First-principles data

ferroelectric orthorhombic hafnium oxide, fluorine substitutional on oxygen next to a lanthanum substitutional on hafnium (FO–LaHf), charge -1, spin 1/2, on the O site with 3 Hf at a mean 2.10 Å, about C1 symmetry, nucleus: Hf with 7 O at 2.06 to 2.22 Å, 3.36 Å from the atom with the most spin by DD-PBE0 on HSE06 geometries (remark: this charge is never the stable one; the electron may be partly the host's own) → spin density integrated over the atom's Voronoi cell 0.018 electrons
hexagonal lanthanum oxide, bismuth substitutional on lanthanum (BiLa), charge +1, spin 1/2, about C3v symmetry, nucleus: O with 5 La at 2.53 to 2.77 Å, 3.15 Å from the atom with the most spin, mean of 3 alike by DD-PBE0 on HSE06 geometries (remark: this charge is never the stable one) → isotropic hyperfine interaction with the oxygen-17 nucleus -8.67 MHz, A_dip(¹⁷O) (A∥ = A_iso + 2A_dip) -9.54 MHz, ¹⁷O quadrupolar coupling constant CQ -1.07 MHz, spin density integrated over the atom's Voronoi cell 0.059 electrons